Computed values

We ran rev-vdW-DF2 on adsorbed OH on bare Ni(100) (undissociated, 1.04 molecules/nm²) and found that its d_min(O_ads-Ni_surf) is 2.10 Å.